We ran a learned potential, harmonic, on a structure that the potential relaxed and DFT didn't on SrMg4Sn4 (space group P4/mmm) (element: Sr) and found that its frequency of the softest zone-centre optic mode with a machine-learning interatomic potential (negative when imaginary) is 48 cm⁻¹, its ML-potential frequency of the top Gamma-point phonon excluding the LO shift is 229 cm⁻¹, its lowest phonon frequency at cell-doubling wavevectors from a machine-learning potential (negative if imaginary) is 22 cm⁻¹, its frequency of the most unstable phonon mode with a machine-learned interatomic potential (negative, or 0 if all modes are stable) is 0 cm⁻¹, its upper limit of the phonon spectrum predicted by an ML potential is 266 cm⁻¹ and its average phonon frequency from a machine-learning interatomic potential is 126 cm⁻¹.
When ScHf3B2N3 (space group P3m1) is calculated with DFT (r2SCAN), the formation enthalpy is -1.70 eV/atom.
When rhombohedral AlLaO3 (space group R-3c) is calculated with r2SCAN+rVV10, the maximum zone-center phonon frequency without the nonanalytic correction is 777 cm⁻¹, the phonon frequency ω of the strongest Raman-active mode with 120 < ω < 400 cm⁻¹ is 143 cm⁻¹, the Raman efficiency of the most intense line between 120 and 400 cm⁻¹ is 126.7 10⁻⁹ per cm and steradian, the Raman efficiency summed over all non-longitudinal modes between 120 and 400 cm⁻¹ is 132.3 10⁻⁹ per cm and steradian and the area of the dominant Raman band in the 120–400 cm⁻¹ window normalised to the whole-spectrum area is 93 %.
We ran r2SCAN+rVV10 on NiSi3P4 (space group P-43m) and found that its lowest optic-mode frequency ω_opt,min is 147 cm⁻¹ and its ω_max(Γ) with LO–TO splitting is 515 cm⁻¹.
We ran r2SCAN+rVV10 on GaInS3 (space group P3m1) and found that its average electron effective mass is 0.22 m₀.
We ran hybrid DFT (HSE06) on Ba2PbWO6 (space group R-3) and found that its calculated smallest direct gap is 3.09 eV, its ρ_calc is 7.85 g cm⁻³ and its decomposition energy (negative if stable) is 68 meV per atom.
We ran r2SCAN+rVV10 on InLiTe2 (space group I222) and found that its ρ_calc is 4.98 g cm⁻³, its decomposition energy (negative if stable) is 140 meV per atom and its atomisation energy per atom is 2.93 eV/atom. Measurements on InLiTe2 (tetragonal, I-42d) find a density of 4.87 g/cm³.
We ran r2SCAN+rVV10 on HgInSb (space group P63/mmc) and found that its formation enthalpy is 0.11 eV/atom.
When ScTc3C (space group Pm-3m) is calculated with r2SCAN+rVV10, the ρ_calc is 8.35 g cm⁻³, the decomposition energy (negative if stable) is 215 meV per atom, the atomisation energy per atom is 6.47 eV/atom and the total DOS at the Fermi energy is 0.64 per eV per atom.
When Bi2Mn2Ca (space group P21/m) is calculated with DFT (r2SCAN), the average electron effective mass is 0.93 m₀.
When NaP (space group P212121) is calculated with DFT (r2SCAN), the average electron effective mass is 0.50 m₀.
We ran DFT (r2SCAN) on Nb2Hg2O7 (space group Ima2) and found that its volume is 13.2 Å^3/atom.
When Au2Sr3Te2 (space group R-3m) is calculated with DFT (r2SCAN), the net transport spin polarization along the majority-spin direction is 0.0 %, the minimum directional plasma frequency is 0.91 eV, the ħω_p (largest principal component) is 3.01 eV, the product of bulk resistivity and electron mean free path is 52.4 10⁻¹⁶ Ω m², the best-axis ρλ product is 37.1 10⁻¹⁶ Ω m² and the ρλ figure of merit along the least favorable axis is 302.1 10⁻¹⁶ Ω m².
When Li2Y3O5 (space group C2/m) (wavelength: 633, thickness: 200) is calculated with PBEsol, for the best-conducting or the mean polarisation, the energy ħω_pl of the lowest plasma resonance (highest-conductivity or mean polarisation) is 2.21 eV and the photon energy at which the interband ε2 reaches 1 for the best-conducting or the mean polarization is 5.04 eV.
When GaLuSeS (space group R3m) is calculated with DFT (r2SCAN), the magnetic moment per atom is 0.00 Bohr magnetons per atom.
We ran r2SCAN+rVV10 on NaTlO (space group R-3m) and found that its magnetic moment per atom is 0.00 Bohr magnetons per atom.
When ScSbSi2Te6 (space group R3) is calculated with DFT (r2SCAN), the conduction-band density of states effective mass is 4.70 m₀, the smallest principal electron effective mass from r2SCAN is 0.97 m₀, the r2SCAN electron effective mass along the heaviest direction is 12.25 m₀, the energy separation to the next conduction band at the CBM is 0.48 eV, the DOS effective mass md* for holes is 2.98 m₀ and the lowest hole effective mass in any crystal direction is 0.55 m₀.
When Cu14ZnB22O33 (space group Cm) (wavelength: 633, thickness: 10) is calculated with DFT (r2SCAN), the a* (CIE 1976 L*a*b*) is -5, the b* is 31, the C*ab is 31, the integrated solar absorptance A_sol of an optically flat surface is 48 %, the luminous transmittance in daylight (10 nm film) is 72 % and the bandwidth of hyperbolic dispersion is 0.86 eV.
We ran hybrid DFT (HSE06) on WNa4O5 (space group P-1) (remark: without LO-TO splitting) and found that its maximum zone-center phonon frequency (no LO-TO splitting) is 814 cm⁻¹.
We ran DFT (r2SCAN) on YSr2SbO6 (space group R-3) (remark: without LO-TO splitting) and found that its maximum zone-center phonon frequency (no LO-TO splitting) is 757 cm⁻¹.
We ran DFT (PBE) on Ga2Rh3La (space group P6/mmm) and found that its volume is 17.9 Å^3/atom.
When Ti2Lu3Na7O12 (space group P2) is calculated with hybrid DFT (HSE06), the volume is 12.2 Å^3/atom.
When Cs2AuOH (space group P21/m) is calculated with r2SCAN+rVV10, the ρ_calc is 5.56 g cm⁻³, the decomposition energy (negative if stable) is 38 meV per atom and the atomisation energy per atom is 3.08 eV/atom.
We ran hybrid DFT (HSE06) on MnSbO4 (space group Cmmm) and found that its calculated band-gap energy is 3.39 eV.